SnPd2LaSb [No. 129] | HSE06 | theoretical band-gap energy 0.00 eV
TiLiRbCl6 [No. 149] | r2SCAN+rVV10 | theoretical band-gap energy 2.61 eV
AuAg2AsS4 [No. 82] | HSE06 | theoretical band-gap energy 0.91 eV
C14H11ClO2 [P-1] | r2SCAN+rVV10 | theoretical band-gap energy 2.54 eV
BaSi2B2O8 [No. 62] | HSE06 | theoretical band-gap energy 7.53 eV
Fr2GeP2 [No. 72] | r2SCAN+rVV10 | theoretical band-gap energy 1.27 eV
Pd2Ni3CuTe8 [No. 160] | r²SCAN | theoretical band-gap energy 0.00 eV
Cs3PCl7 [No. 127] | HSE06 | theoretical band-gap energy 1.02 eV
GaTi5Te2 [No. 140] | r²SCAN | theoretical band-gap energy 0.00 eV
IrNa4O4 [No. 87] | GW (G0W0 from r2SCAN) | theoretical band-gap energy 2.76 eV
Pd5Ag2Te [I4mm] | HSE06 | theoretical band-gap energy 0.00 eV
C14H12F3NO4 [No. 2] | HSE06 | theoretical band-gap energy 3.23 eV
ThSrNa2S4 [No. 10] | HSE06 | theoretical band-gap energy 3.20 eV
SiAsH [No. 6] | r2SCAN+rVV10 | theoretical band-gap energy 1.79 eV
AcYGeO5 [No. 15] | r²SCAN | theoretical band-gap energy 3.94 eV
CsKGeS3 [C2/m] | HSE06 | theoretical band-gap energy 3.36 eV
CsC6HO4Cl2·2H2O [No. 14] | HSE06 | theoretical band-gap energy 2.04 eV
Ba2Ca2Bi2S [I4/mmm] | GW (G0W0 from r2SCAN) | theoretical band-gap energy 1.34 eV
Pd5MgS [No. 123] | HSE06 | theoretical band-gap energy 0.00 eV
VSn2RbF8 [No. 2] | r2SCAN+U+rVV10 | theoretical band-gap energy 1.79 eV
AlAuHf [No. 187] | r²SCAN | theoretical band-gap energy 0.00 eV
V2I3Br3 [No. 6] | HSE06 | theoretical band-gap energy 1.85 eV
Na4Cu(P3O9)2·4H2O [P-1] | HSE06 | theoretical band-gap energy 4.80 eV
Zn3Ir2Hf3 [No. 189] | r²SCAN | theoretical band-gap energy 0.00 eV
VCs3Br7 [No. 127] | r2SCAN+U+rVV10 | theoretical band-gap energy 0.55 eV
gadolinium fluoride (GdF3) [No. 62] | HSE06 | theoretical band-gap energy 9.69 eV; vs experiment: GdF3 (Pnma): band gap 11.0 eV (film)
titanium trifluoride (TiF3) [No. 65] | HSE06 | theoretical band-gap energy 2.43 eV
Pt5WV4 [No. 123] | r²SCAN | theoretical band-gap energy 0.00 eV
Na2LiPaS4 [P2/m] | HSE06 | theoretical band-gap energy 2.79 eV
hilgardite-type Eu2B5O9Br | HSE06 | theoretical band-gap energy 3.36 eV
CuCoS2 [R-3m] | r²SCAN | theoretical band-gap energy 0.56 eV
PuAgCa2O6 [No. 12] | HSE06 | theoretical band-gap energy 1.63 eV